Calculated properties

HSE06 gives a H interstitial in orthorhombic Cu1 Mg1 P1 (space group Pnma) a (+/0) CTL above the VBM of 0.49 eV and a (+/0) CTL below the CBM of 0.00 eV.
DD-RSH-CAM predicts that Sr on Rb's site in RbOH·H2O (space group Cmc21) has a (+/-) CTL above the VBM of 8.63 eV and a (+/-) CTL below the CBM of 0.56 eV.
r2SCAN gives Ga on Al's site next to a vacancy of Al in θ-Al2O3 (space group C2/m) a (0/-) CTL above the VBM of 0.41 eV and a (-/2-) CTL above the VBM of 0.88 eV.
r²SCAN with HSE06 band edges predicts that substitutional La on the Ba site in orthorhombic dibarium silicide (Ba2Si) (space group Pnma) (site 4c at 0.15 0.25 0.58) (remark: further charges may be stable; Its formation energy is below zero at every Fermi level, so either the crystal takes up this defect in bulk, or a competing phase that would limit it isn't listed) has a (+/0) CTL above the VBM of 0.30 eV and a (+/0) CTL below the CBM of 0.00 eV.
PBE0 predicts that the complex formed by substitutional Sc on the Hf site and substitutional S on the O site in baddeleyite-type hafnium dioxide (remark: a level of S_O–Sc_Hf may be missing) has a (3+/+) CTL above the VBM of 2.08 eV and a (+/-) CTL above the VBM of 2.74 eV.
HSE06 gives an Al-on-Zn antisite defect in tetragonal Al1 Cu1 Se4 Zn2 (space group I-42m) a (+/0) CTL above the VBM of 2.21 eV and a (+/0) CTL below the CBM of 0.02 eV.
HSE06 gives a missing Sn atom in orthorhombic Ba1 S3 Sn1 (space group Pnma) a (2+/0) CTL above the VBM of 1.07 eV, a (2+/0) CTL below the CBM of 0.61 eV, a (0/2-) CTL above the VBM of 1.54 eV and a (0/2-) CTL below the CBM of 0.15 eV.
r²SCAN+rVV10 with HSE06 band edges predicts that a native Se interstitial in rock salt barium monoselenide has a (2+/+) CTL above the VBM of 0.39 eV, a (2+/+) CTL below the CBM of 2.42 eV, a (+/0) CTL above the VBM of 0.42 eV, a (+/0) CTL below the CBM of 2.38 eV, a (0/2-) CTL above the VBM of 2.56 eV and a (0/2-) CTL below the CBM of 0.25 eV.
r2SCAN gives the complex formed by a missing In atom and substitutional Zn on the In site in bixbyite indium sesquioxide (remark: the host may rearrange around Zn_In–v_In(+1); the host may rearrange around Zn_In–v_In(0)) a (+/0) CTL above the VBM of 0.26 eV.
HSE06 predicts that substitutional Sb on the Te site in B1 strontium monotelluride has a (+/0) CTL above the VBM of 0.21 eV, a (+/0) CTL below the CBM of 2.24 eV, a (0/-) CTL above the VBM of 0.88 eV and a (0/-) CTL below the CBM of 1.56 eV.
r2SCAN gives the complex formed by substitutional Zr on the Al site and substitutional B on the Al site in wurtzite aluminium nitride (space group P63mc) a (2+/+) CTL above the VBM of -0.24 eV, a (+/0) CTL above the VBM of 3.75 eV and a (0/-) CTL above the VBM of 4.40 eV.
r²SCAN with HSE06 band edges gives substitutional B on the Pb site in orthorhombic dicalcium plumbide (Ca2Pb) (space group Pnma) a (0/-) CTL above the VBM of 0.01 eV and a (0/-) CTL below the CBM of 0.36 eV.
HSE06 gives substitutional Cd on the Ag site in monoclinic Ag4 K2 S3 (space group C2/m) (site 4i at 0.09 0 0.01) a (+/0) CTL above the VBM of 0.86 eV and a (+/0) CTL below the CBM of 0.02 eV.
HSE06 gives a missing Cd atom in tetragonal Ag1 Cd2 Ga1 S4 (space group I-42m) (remark: further charges may be stable) a (2+/0) CTL above the VBM of 0.52 eV, a (2+/0) CTL below the CBM of 1.58 eV, a (0/2-) CTL above the VBM of 0.85 eV and a (0/2-) CTL below the CBM of 1.25 eV.
HSE06 gives the complex formed by a H interstitial and substitutional B on the Si site in zinc blende SiGe (space group F-43m) (an ordered alloy) (remark: B_Si–H_i(0) can rearrange into a lower defect; B_Si–H_i(-2) can rearrange into a lower defect; at or just beyond a band edge in HSE06) a (0/2-) CTL above the VBM of 1.09 eV and a (0/2-) CTL below the CBM of 0.00 eV.
HSE06 predicts that a missing Zr atom in tetragonal Ba4 O10 Zr3 (space group I4/mmm) (site 4e at 0 0 0.14) has a (0/2-) CTL above the VBM of 1.36 eV, a (0/2-) CTL below the CBM of 3.33 eV, a (2-/4-) CTL above the VBM of 1.82 eV and a (2-/4-) CTL below the CBM of 2.86 eV.